{"formula": "Cl6 Cs1 Mg2 Rb1", "sg": "Fm3̄m", "xc": "DFT-r2SCAN", "remark": "doubtful", "hole mass (harmonic mean over directions) [m_e]": 1.319}